Formula & Symmetry & Functional & Unscreened Drude plasma frequency ħω_p [eV] & Minimum principal-axis bare plasma energy ħω_p,min [eV] & Energy of the lowest plasmon mode [eV] & Width of the transparent region above the plasmon frequency [eV] & Absorptance averaged over the solar spectrum in the opaque limit [%] & T_vis of a 10 nm film [%] \\
\hline
CaGeSi & P2/m & DFT (r2SCAN) & 1.87 & 1.60 & 0.66 & 0.18 & 60 & 26 \\